Simulation summary

| Compound | Case | Functional | Remark | Result |
|---|---|---|---|---|
| Al/Ni-terminated NiAl(110) with adsorbed AlH3 | - | optB88-vdW//rev-vdW-DF2 | the same calculation in rev-vdW-DF2 missed its lab check on binding energies | Gibbs free energy change on adsorption (harmonic) at 200 °C and 10 Pa -0.78 eV; Gibbs free energy change on adsorption (harmonic) at 300 °C and 10 Pa -0.53 eV; Gibbs free energy change on adsorption (harmonic) at 400 °C and 10 Pa -0.29 eV |
| the reactant complex of the gas-phase ligand exchange RuCl2(CO)3 + Si2H6 → RuHCl(CO)3 + SiH3SiH2Cl | singlet | ωB97X-D3(BJ) | - | separation of the silicon and chlorine atoms between which the reaction forms a bond 3.01 Å; Mayer bond order (MBO) of the Si–Cl bond created during the reaction 0.10 |
| H-terminated Si(111) (one H per surface Si atom) | reaction Si-H* + SiH3(NiPr2) → Si-SiH3* + HNiPr2 (ligand exchange on a hydrogen-ended surface), 1.15 nm² surface cell | r²SCAN+rVV10 | not checked against measurements; a lower path may exist | ΔE‡ relative to the adsorbed reactants 1.04 eV; ETS relative to the separated reactants 0.63 eV; reverse activation energy relative to the adsorbed products 0.94 eV; overall ΔE‡ including the desorption step (greatest rise from any state to any that follows it) 1.04 eV |
| amorphous In-Ga-Zn oxide (In:Ga:Zn = 2:1:1) | Zn atom (bonded to 4 O; 2.48 Å from the defect) at interstitial H (charge -1; as a hydroxyl; nearest metals Zn at 2.4 Å, Zn at 2.5 Å, In at 2.6 Å, In at 2.8 Å and In at 3.0 Å) | r2SCAN meta-GGA | such values missed their lab check; a learned potential made the glass; metals trap two of the electrons, and in HSE06 such forms are almost never as stable as charge +1; the sign means little, as η is near 1 | nuclear quadrupole coupling constant C_Q of ⁶⁷Zn -15.5 MHz; η (EFG) 0.98 |